DFT results

Compound & Case & Method & Remark & Result \\
\hline
gas-phase GeH$_{2}$Cl fragmenting into GeHCl and atomic hydrogen & - & B2GP-PLYP-D3(BJ)//ωB97X-D3(BJ) & not checked against measurements & bond strength (BDE, 0 K) 1.87 eV \\
aqueous conversion of [Sb(C2O4)(OH)(H2O)] (distorted seesaw, singlet, ligand bound by 2 carboxyl O) to [Sb(C2O4)(OH)] (trigonal pyramidal, singlet, ligand bound by 2 carboxyl O) & balanced by liquid water; ligand, in any protonation state: oxalate & r2SCAN-D4/SMD//B3LYP-D4 with no outer waters & not checked against measurements & change in standard Gibbs free energy at 25 °C 13.1 kJ mol⁻¹ \\
gaseous WHCl4⁻ & triplet, anion of: tetrachlorohydridotungsten & ωB97X-D3(BJ) & - & Hirshfeld charge on W 0.29 e; Hirshfeld charge on H -0.09 e; per-atom Cl Hirshfeld charge -0.30 e; Hirshfeld spin population ρ$_{spin}$(W) 1.63; Hirshfeld spin population ρ$_{spin}$(H) 0.03; integrated spin density on each Cl atom (Hirshfeld partitioning) 0.09 \\
splitting of chemisorbed CH$_{2}$OH into adsorbed HCHO and a hydrogen adatom on Si-terminated NbSi$_{2}$(10$\bar{1}$2) & - & RPBE//rev-vdW-DF2 & - & forward activation barrier from the adsorbed reactant 0.87 eV \\